Computed values

We ran HSE06 ΔSCF on a Si atom (bonded to 3 N at 1.80 to 2.12 Å; 3.4 Å from the defect's centre; 6.3 Å into the amorphous Si3N4 from the other interface) at an N vacancy (charge -2; spin moment 1 μB; 4.6 Å into the amorphous Si3N4 from the interface) in a stack of Si3N4 capped with SiO2 (remark: atoms' shifts narrowly missed their lab check; one small model of the interface; the mean of any spin-split line; atoms move off their sites; the frozen core made Si's shifts 12% too large in test molecules) and found that its core-level Si 2p binding-energy shift (relative to the same atom without the defect) is -2.57 eV.